Crystal	Symmetry	Case	Theory	Remark	Theoretical max. energy gap near E_F [eV]	Theoretical HOMO-LUMO energy gap ΔE_HL [eV]
InGa5P4As2	Cm	neutral Ga vacancy (site 3 of 5), 36-atom cell	AM05	-	0.747	0.000
Sn4TiS2Se8	P3m1, no. 156	neutral sulfur on the selenium site (site 2 of 8), 60-site supercell	r2SCAN+rVV10	doubtful: the cells may differ in a second way, such as a distortion that only some of them made, so their differences needn't come from the stated change	0.369	0.369